Calculated properties

CaAsP2 in P-1 / rev-vdW-DF2 (remark: doubtful: it includes the strain energy of another functional's geometry) / formation energy -0.6 eV/atom
Ni1 P1 Ta1 in Pnma / PBEsol / formation energy -0.9 eV/atom